DFT results

Crystal  Symmetry  Case  Method  Remark  Result
SrAg2SiSSe3  P1, no. 1  V_Se^{0} center (site 3 of 3), 32-site supercell, all Δμ = 0 relative to the elemental phases  PET-MAD-S 1.6+D3(BJ) (machine-learned potential)  -  E_f 2.38 eV
Zr4GaGe7  C2, no. 5  Hf_Zr center (next to 10 Ge), sublattice concentration 1/16  r2SCAN meta-GGA  -  density of states within about 0.4 eV of the Fermi energy 0.226 states/eV per atom
La2Cu2Ga  P4/mbm  -  HSE06 hybrid DFT  -  density of states within about 0.2 eV of the Fermi energy 0.511 states/eV per atom
HfZr2TiN4  P3m1  neutral Hf-on-Ti antisite, 32-atom cell, from the pure elements  HSE06 hybrid DFT  doubtful: it includes the strain energy of another functional's geometry  E_f -0.44 eV
La8Al2Ge  C2/m  (001) surface, 20.1 Å film  HSE06 hybrid DFT  -  E_vac − E_F 2.70 eV
Cd3Zn2Se2Te3  Imm2, no. 44  (1 0 0) slab, 8.7 Å thick layer  HISS  -  IP 6.02 eV
Sc6Ge2PS3  P-1, no. 2  Se_S center (site 1 of 2), sublattice concentration 1/9  r2SCAN+rVV10  -  density of states within about 0.4 eV of the Fermi energy 0.230 states/eV per atom
Al3N2As  P63mc, no. 186  Mg_Al center (next to 4 N), sublattice concentration 1/24  r2SCAN meta-GGA  -  density of states within about 0.4 eV of the Fermi energy 0.070 states/eV per atom
Sr4PbSe5  I4/m, no. 87  -  r2SCAN meta-GGA  -  formation enthalpy -2.04 eV per atom
NbSiSb  P4/nmm, no. 129  -  DFT (PBEsol)  -  formation enthalpy -0.52 eV per atom
WReTe4  P-1, no. 2  2D sheet, 1-layer slab  rev-vdW-DF2  -  formation enthalpy 0.04 eV per atom
CaC6  R-3m  La substituting for Ca, 1 in 8  r2SCAN meta-GGA  -  lattice constant a 4.327 angstrom; unit cell dimension c 13.57 angstrom; average distance from the dopant site to its 12 nearest neighbors 2.742 angstrom; atomic volume change ΔΩ/Ω_0 1.284 %
InGaNSb  Pmn21, no. 31  (1 0 0) slab, 7.6 Å thick layer  HISS  doubtful: this k-mesh is coarse for a metal  conduction band minimum below the vacuum level 3.77 eV
Ti2MoCu  Fm-3m, no. 225  (1 1 0) slab, 4.3 Å thick layer  DFT (PBEsol)  -  density of states within about 0.2 eV of the Fermi energy 1.408 states/eV per atom
PdFeCl4  I-4, no. 82  Cr_Fe center, sublattice concentration 1/4  DFT (PBEsol)  -  substitutional energy 0.24 eV
CsAgZrF6  P312, no. 149  -  DFT-LDA  -  theoretical maximum gap around the Fermi energy 3.148 eV; theoretical E_gap (HOMO-LUMO) 3.148 eV